DFT results

tetragonal MgHg2Te3 (#119); DFT-LDA; calculated electronic band gap 0.00 eV
HfO2 (Pca21), -2% uniaxial strain along [010]; vdW-DF; calculated minimum direct band gap 4.489 eV [experimental value: unstrained HfO2 (phase not stated): smallest direct gap = 5.9 eV]
orthorhombic Cu3Au3Ga2 (#69); r2SCAN meta-GGA; formation energy from the elements -0.06 eV per atom
rhombohedral AlRhF6 (#148), +1.5% uniaxial strain along [1-100]; GGA-PBEsol; total energy per atom referenced to zero strain 0.502 meV atom⁻¹; uniaxial stress σ (positive in tension) 0.951 GPa